When LaSbSiO6 in P6322 is calculated with DFT-HSE06, the calculated band gap is 5.73 eV.

When CsMoBr4 in P21/c (temperature: 200) is calculated with Boltzmann equation in r2SCAN (remark: without scattering by spins), the mean lattice thermal conductivity at 200 K by the Boltzmann equation in r2SCAN is 0.30 W/(m K), the lattice thermal conductivity in its worst direction at 200 K by the Boltzmann equation in r2SCAN is 0.17 W/(m K) and the ratio of the best direction's lattice thermal conductivity to the worst's at 200 K by the Boltzmann equation in r2SCAN is 2.65.

When LaNdAl2O6 in R32 (temperature: 300) is calculated with DFT-r2SCAN, the lattice thermal conductivity in its best direction at 300 K by the Boltzmann equation in r2SCAN is 8.40 W/(m K), the mean lattice thermal conductivity with one isotope of each element at 300 K by the Boltzmann equation in r2SCAN is 6.96 W/(m K), the share of the heat-carrying phonons' scattering that is by four-phonon collisions at 300 K by the Boltzmann equation in r2SCAN is 12.2 %, the free path beyond which half of the heat is carried at 300 K by the Boltzmann equation in r2SCAN is 3.3 nm, the lattice thermal conductivity along a at 300 K by the Boltzmann equation in r2SCAN is 6.21 W/(m K) and the lattice thermal conductivity along b at 300 K by the Boltzmann equation in r2SCAN is 6.21 W/(m K).

When Zr2Sc in Immm is calculated with DFT-r2SCAN, the magnetic moment is 0.00 μB per atom.

When Mo2NbTa3C2N4 in Pm is calculated with DFT-r2SCAN, the density is 11.06 g/cm³, the energy above competing phases is 94 meV/atom, the cohesive energy is 7.19 eV/atom and the states at Fermi level is 0.18 per eV per atom.

We ran DFT-r2SCAN on Sc3AlO6 in R-3 and found that its magnetic moment is 0.00 μB per atom.

When NaInBi in P4/nmm is calculated with r2SCAN+rVV10, the volume is 33.4 Å³ per atom.

We ran derived from harmonic phonons (r2SCAN+U, with PBEsol+U's Born charges) on MnO2 in Pa-3 and found that its harmonic heat capacity per volume at 298 K by r2SCAN+U is 3.35 MJ/(m³·K).